Within HSE, the Mg-vacancy pair (Mg_In–v_In) in bixbyite indium(III) oxide (Ia-3) (in its lowest form at each charge) (remark: the pair may not be bound; the supercell may bias an open shell's anisotropy; a charge isn't stable at this strain; not checked against measurements) is found to have a change in defect formation energy at +2% biaxial strain in the (001) plane, most favorable orientation, charge state -3, Fermi level at the VBM of -322 meV.